hydroxylated m-ZrO<sub>2</sub>(-111) slab carrying 4.5 bridging OH per nm², butanethiol adsorbed, 1.33 nm² cell / transition-state theory on rev-vdW-DF2//r²SCAN+rVV10 (remark: not checked against measurements; includes a rearrangement of the surface) / Arrhenius parameter E<sub>a</sub> of molecular desorption at 250 °C 0.92 eV / base-10 logarithm of the rate constant for desorption of the intact molecule in s⁻¹ at 150 °C 6.8 / base-10 logarithm of the rate constant for desorption of the intact molecule in s⁻¹ at 250 °C 8.9 / base-10 logarithm of the rate constant for desorption of the intact molecule in s⁻¹ at 350 °C 10.3 / base-10 logarithm of the rate constant for desorption of the intact molecule in s⁻¹ at 450 °C 11.3
AlN(0001) with 0.75 ML NH<sub>2</sub> + 0.25 ML NH<sub>3</sub> on the surface Al atoms, Hf(NO3)4 adsorbed, 1.00 nm² cell / transition-state theory on r²SCAN+rVV10 (remark: not checked against measurements; the adsorbed molecule has a nearly broken bond; the polar slab has an unscreened field) / Arrhenius parameter E<sub>a</sub> of molecular desorption at 250 °C 0.76 eV / log10 of the prefactor of molecular desorption in s⁻¹ at 250 °C 19.8 / base-10 logarithm of the rate constant for desorption of the intact molecule in s⁻¹ at 150 °C 10.7 / base-10 logarithm of the rate constant for desorption of the intact molecule in s⁻¹ at 250 °C 12.5